Computed values

crystal & space group & case & functional & S-Zn bond length (3 nearest Zn atoms) [Å] & stretching force constant between sulfur and each of its 3 nearest zinc atoms [eV/Å²] & d$_{NN}$(S–Ga) [Å] & S–Ga stretching force constant for the nearest Ga atom [eV/Å²] \\
\hline
rhombohedral indium gallium zinc oxide & R3m & $\mathrm{S_{O}}$, ordered cell, site: O (nearest neighbors 1 Ga, 3 Zn), charge state: 0 & r²SCAN & 2.24 & 6.7 & 2.29 & 6.7 \\